DFT results

alpha-cristobalite SiO<sub>2</sub> (101) surface, single silanol coverage 4.9 /nm², reaction O-AlMe(OiPr)* + O3 → O-AlMe(OCMe2-OOOH)* (oxidant's insertion; following O-H* + AlMe2(OiPr) → O-AlMe(OiPr)* + CH4; the grafted Al is bonded to one O and one OH of the surface), 1.63 nm² cell by rev-vdW-DF2//r2SCAN+rVV10 (remark: not checked against measurements; a lower path may exist; a spin crossing wasn't calculated; one determinant describes ozone poorly; the saddle covers only part of the step) → ΔE‡ (from the adsorbed state) 0.51 eV, ΔE‡ measured from the infinitely separated reactants 0.15 eV
Si(111) with one H bonded to every outermost Si atom, etch step (*Si)GeCl3 + H(g) → *Si• + GeHCl3(g) (H• breaking the last Ge-Si back bond, from the Ge side), 1.15 nm² cell by HSE06-D3(BJ)//r2SCAN+rVV10 (remark: this method missed its lab check on barriers; its electronic state is in doubt; semilocal DFT tends to lower or remove radicals' barriers; the saddle covers only a later part of the step) → activation barrier relative to the initial state 0.05 eV, overall barrier height with desorption, max(E<sub>j</sub> − E<sub>i</sub>) for state j after state i 0.49 eV